DFT results

α-cristobalite SiO2(101) with 4.9 single silanols per nm², band of the bend of OH bonded to Al and Hf (one mode per cell) at the reacting site after the step Hf-O-H* + AlMe3 → Hf-O-AlMe2* + CH4 (earlier: HfCl4 binds at O-H and loses Cl as HCl, then H2O replaces the grafted group's Cl with OH, releasing HCl (three times)), 1.6 nm² cell
functional: rev-vdW-DF2
remark: such values missed their lab check in r2SCAN+rVV10; the product may have lower forms
wave number (harmonic): 773 cm⁻¹